DFT results

Compound	System	Method	Remark	lg(k_upper / s⁻¹) at 300 °C, 100 Pa of N2
the gas-phase reaction NbCp(CO)4 → NbCp(CO)3 + CO	-	a collision-limit estimate on PBE0-D3(BJ) with Lindemann falloff	not checked against measurements; a ground state's spin is unsure; the products need a change of spin	0.7
the gas-phase reaction Sc(Me-amd)3 → Sc(CH3NC(CH3)NCH2)(Me-amd)2 + H	Me-amd: N,N'-dimethylacetamidinate	a collision-limit estimate on ωB97M(2)//PBE0-D3(BJ) with Lindemann falloff	not checked against measurements	-15.9